Sr3Sc4O9 (strontium scandium oxide) [R3, rhombohedral], Pb at the Sc position (site 2 of 4), substitution level 1/8 | PET-OMat-S (machine-learned potential) | substitution energy: 7.07 eV
Rh7Pd intermetallic [Fm-3m, cubic], Ag at the Pd position, substitution level 1/4 | MS-B86bl (remark: doubtful: it includes the strain energy of another functional's geometry) | substitution energy: 0.94 eV
ordered InAs0.5Sb0.5 [P1, triclinic], Ge at the Sb position (site 1 of 2), substitution level 1/8 | r²SCAN | substitution energy: 0.98 eV
Sr3Fe3Si2NbO14 [P321, trigonal], Al at the Si position, substitution level 1/6 | r2SCAN+rVV10 (remark: not the ground state; doubtful: it includes the strain energy of another functional's geometry) | substitution energy: 2.14 eV
Sc2IrAg intermetallic [P4/mmm, tetragonal], Pb at the Ag position, substitution level 1/8 | HSE06 | substitution energy: 0.21 eV
La2Rh3AuSb4 (lanthanum rhodium gold antimonide) [C222, orthorhombic], Ca at the La position, substitution level 1/6 | PBEsol | substitution energy: 1.11 eV
RuAgO4 (ruthenium silver oxide) [C2/c, monoclinic], Mn at the Ru position, substitution level 1/4 | TM (remark: doubtful: it includes the strain energy of another functional's geometry) | substitution energy: -2.09 eV
SrMg4Y3 intermetallic [P4/mmm, tetragonal], Ag at the Mg position, substitution level 1/16 | r²SCAN | substitution energy: -0.29 eV
Nb3Co8Pt intermetallic [P3m1, trigonal], Mo at the Nb position (next to 12 Co, 1 Nb and 3 Pt), substitution level 1/9 | PBEsol (remark: not the ground state) | substitution energy: 0.94 eV
CsMnAs (cesium manganese arsenide) [P4/nmm, tetragonal], Li at the Mn position, substitution level 1/8 | SOGGA11 (remark: doubtful: it includes the strain energy of another functional's geometry) | substitution energy: -0.60 eV
Pd2Au intermetallic [I4/mmm, tetragonal], Zr at the Au position, substitution level 1/9 | PET-OMat-S (machine-learned potential) | substitution energy: -3.63 eV
K2Mg2AsBi [P4mm, tetragonal], Cu at the Mg position, substitution level 1/8 | r²SCAN | substitution energy: 1.91 eV